DFT results

ordered Ge₀.₂₅Si₀.₇₅O₂ (space group C2/m), on the lattice of SnSi3O8 by r²SCAN → mean distance to the nearest neighbour 1.820 Å, mean distance from the Ge site to its 6 nearest neighbours 1.918 Å
TiSiC₂ (space group P6₃mc), on the lattice of HfSiC2 by PBEsol → mean distance to the nearest neighbour 1.983 Å, mean distance from the Ti site to its 4 nearest neighbours 2.078 Å
magnesium metaphosphate (space group P3̄1m), on the lattice of MgAs2O6 by r²SCAN → mean distance to the nearest neighbour 1.819 Å, mean distance from the P site to its 6 nearest neighbours 1.766 Å
rock-salt ZnO (space group Fm-3m), +3.6% shear strain between [110] and [001] by r²SCAN → mean distance to the nearest neighbour 2.139 Å, shortest distance from Zn to its first shell of neighbours 2.139 Å, longest distance from Zn to its first shell of neighbours 2.140 Å